MgZn5S4Se2 (Cm), In substituting for Zn (site 4 of 5), 1 in 10 by MACE-MPA-0 (machine-learned potential) => ΔE_sub 0.73 eV
Cu₂AuSbS₄ (#121), substitutional Mg on the Au site (Mg_Au), 1-in-4 replacement by MS-PBEl (remark: doubtful: it includes the strain energy of another functional's geometry) => ΔE_sub -2.96 eV
Hg₂CdSTe₂ (#44), substitutional Ga on the Hg site (Ga_Hg) (next to 4 Te), 1-in-10 replacement by optB88-vdW (remark: doubtful: it includes the strain energy of another functional's geometry) => ΔE_sub -0.05 eV
orthorhombic zinc germanium dinitride (#33), substitutional vanadium on the Ge site, 1-in-8 replacement by LAK (remark: doubtful: it includes the strain energy of another functional's geometry) => ΔE_sub -1.34 eV
zinc monosulfide (#8), substitutional Si on the S site (Si_S) (site 4 of 5), 1-in-20 replacement by r2SCAN meta-GGA (remark: doubtful) => ΔE_sub 4.71 eV
AlYN₂ (#115), substitutional Cd on the Al site (Cd_Al), 1-in-8 replacement by r²SCAN+SOC (remark: doubtful: it includes the strain energy of another functional's geometry) => ΔE_sub 3.38 eV
FeCrAs (#189), substitutional Ni on the Cr site (Ni_Cr), 1-in-9 replacement by HSE06 hybrid DFT (remark: not the ground state; doubtful: it includes the strain energy of another functional's geometry) => ΔE_sub -0.99 eV
Bi₂Si₃O₉ (#176), substitutional Br on the O site (Br_O) (next to 2 Si), 1-in-18 replacement by DFT (PBEsol) => ΔE_sub 6.10 eV
zinc-blende gallium(III) antimonide, substitutional C on the Ga site (C_Ga), 1-in-16 replacement by HSE06 hybrid DFT (remark: doubtful: it includes the strain energy of another functional's geometry) => ΔE_sub 4.74 eV
Al₂Ca₂Se₅ (#164), substitutional In on the Al site (In_Al), 1-in-8 replacement by DFT-LDA (remark: doubtful: it includes the strain energy of another functional's geometry) => ΔE_sub 0.85 eV
pentaniobium trisilicide (#69), substitutional Pd on the Si site (Pd_Si) (9-fold site), 1-in-12 replacement by rMS-RPBEl (remark: doubtful: it includes the strain energy of another functional's geometry) => ΔE_sub 1.70 eV
rock-salt HfN (Fm-3m), Sb substituting for Hf, 1 in 27 by HSE06 hybrid DFT => ΔE_sub 7.69 eV